Computed values

Compound  Space group  System  Functional  Remark  Result
ordered Ga0.75In0.25Sb  P3m1  -  DFT (r2SCAN)  -  lowest q = 0 optical phonon frequency ν_opt (minus sign if imaginary) 30.34 1/cm
Co5Cu  P-62m  uniaxial [1-100] strain of +1.2%  vdW-DF2  -  density of states within about 0.2 eV of the Fermi energy 0.718 states/eV per atom; near-E_F spin polarization -60.95 %; largest single-site spin moment (m_max) 1.598 μB
CuCrO2  C2/m  uniaxial [001] strain of +2.4%  DFT (PBEsol)  -  maximum first-shell O–neighbour separation r_max 1.977 Å; mean transverse strain ε_trans -1.082 %
ordered SnGe0.5Si1.5N4  Pm  (001) biaxial strain, ε = +0.5%  DFT (PBEsol)  doubtful  hole effective mass (harmonic mean over directions) 1.541 m_e
BaWF6  Fm-3m  -  DFT (PBEsol)  doubtful: it includes the strain energy of another functional's geometry  heat of formation -2.86 eV per atom
La2MnSb4  P-4m2  +5.4% shear, axes [100] and [001]  DFT (PBEsol)  -  density of states within about 0.4 eV of the Fermi energy 0.478 states/eV per atom; largest single-site spin moment (m_max) 3.178 μB; E_strained − E_unstrained 7.638 meV/atom; shearing stress (τ) 1.717 GPa
MgCdZn2O4  Amm2  -  DFT (PBEsol)  without LO-TO splitting  maximum zone-center phonon frequency (no LO-TO splitting) 575 1/cm
Cs4Rb2Mn2O5  C2/m  -  PBE+U  -  lattice parameter a 7.359 Å; unit-cell edge length b 12.69 Å; lattice parameter c 7.344 Å; ∠(a, c) of the conventional cell 91.00 °
CrO3  Ama2  (001) biaxial strain, ε = -3.6%  DFT (PBE)  -  hole effective mass (harmonic mean over directions) 2.547 m_e
Ga2AlAs3  Imm2  +1.6% uniaxial strain along [010]  DFT (r2SCAN)  -  lowest q = 0 optical phonon frequency ν_opt (minus sign if imaginary) 83.52 1/cm
Ti3Nb2C2N3  Imm2  -  DFT (r2SCAN)  -  maximum first-shell C–neighbour separation r_max 2.184 Å
ordered Ga0.5Al0.5As  Cm  -  DFT (PBE)  -  effective mass of electrons 0.07 m_e
ordered W0.375Mo0.625N  Cm  (001) biaxial strain, ε = +2%  DFT (PBEsol)  -  maximum first-shell W–neighbour separation r_max 2.236 Å; lattice strain Δd/d_0 of the (001) planes -1.399 %
ScPbAsI2  P-6m2  -  rVV10  without LO-TO splitting  maximum zone-center phonon frequency (no LO-TO splitting) 290 1/cm
Sc2InAlN4  Cm  -  r²SCAN+D3(BJ)  -  mean high-frequency relative permittivity 7.776
AlB3N4  Imm2  -  revPBE+D3(BJ)  doubtful  hole effective mass (harmonic mean over directions) 1.135 m_e
Sc2GaAlO6  Cm  -  DFT (PBE)  -  cell volume per atom 11.4 Å³/atom
Mn2SeSO8  Amm2  ε_biax = +2% in the (001) plane, all other strains zero  DFT (r2SCAN)  -  net spin moment 0.83 μB per atom
Ca2TiSnO6  Pmm2  -  DFT (PBE)  doubtful  effective mass of electrons 1.31 m_e
RbYCr2O6  P4/mmm  FM state  DFT (r2SCAN)  -  net spin moment 0.40 μB per atom
SnSiS4  I-4  -  PBE0@PBE  -  calculated lowest direct bandgap 4.014 eV
LaZnPO  P4/nmm  +0.5% biaxial strain in the (100) plane  PET-OMAD-S (machine-learned potential)  -  lowest q = 0 optical phonon frequency ν_opt (minus sign if imaginary) 24.14 1/cm
Mn3HgSeSTe2  P3m1  -  MACE-MPA-0 (machine-learned potential)  -  heat of formation -0.26 eV per atom
Bi2FeNiO6  R3  -  PBE+U  -  cell volume per atom 12.8 Å³/atom
ordered W0.5Mo0.5SSe  P-6m2  ε_biax = -4.5% in the (0001) plane, all other strains zero  MACE-MPA-0+D3(BJ) (machine-learned potential)  -  E_strained − E_unstrained 72.14 meV/atom; average in-plane stress (tensile positive) -15.19 GPa
ordered Sn0.0625Ge0.0625Si0.875  P-42m  -  hybrid DFT (HSE06)  -  calculated lowest direct bandgap 0.841 eV
Ag12Sn3Sb  Pmm2  uniaxial [001] strain of +1.6%  DFT (r2SCAN)  -  maximum first-shell Sn–neighbour separation r_max 3.097 Å; mean transverse strain ε_trans -0.592 %
1T-VS2  P-3m1  lattice fixed to that of TaS2  vdW-DF-C09  -  net spin moment 0.27 μB per atom
ordered Hf0.25Ti0.25Zr0.5O2  C222  -  AM05  -  calculated lowest direct bandgap 2.988 eV
CsHgAs3O6  R3  -  DFT-LDA  -  cell volume per atom 19.0 Å³/atom
NaTaN2  R-3m  on the lattice of CuTaN2  DFT (PBEsol)  -  hole effective mass (harmonic mean over directions) 0.829 m_e
SnZnO2  P4mm  at 1 GPa  HSE06@PBE  -  calculated band gap 1.92 eV